Q: What does HSE06+D3 give for GeBr3 [R-3]?
A: The volume is 38.7 A^3/atom.

Task: estimate the r²SCAN result for Ti5Ni3 [P4/mmm] (+1.2% biaxial strain parallel to (001)).
Answer: volume 14.3 A^3/atom